DFT results

HSE06 run on wurtzite gallium(III) nitride, Be incorporated on the Ga sublattice next to Fe incorporated on the Ga sublattice, charge -1, spin 5/2, about C1 symmetry, nucleus: Ga with 4 N at 1.94 to 1.96 Å, 3.24 Å from the atom with the most spin finished: quadrupole coupling eQVzz/h of ⁶⁹Ga = 2.47 MHz, field-gradient asymmetry η = 0.58, net spin on the atom (in its Voronoi cell) = 0.009 electrons, net s spin on the atom (in its PAW sphere) = 0.002 electrons, net p spin on the atom (in its PAW sphere) = 0.004 electrons, net d spin on the atom (in its PAW sphere) = 0.003 electrons